DFT results

We ran DD-RSH-CAM on H on Se's site in 2H-MoSe2 (space group P63/mmc) (remark: this charge state isn't settled) and found that its distance from the H atom to its nearest neighbour, Mo (charge -2) is 1.96 Å and its displacement of the H atom from the lattice site (charge -2) is 0.84 Å.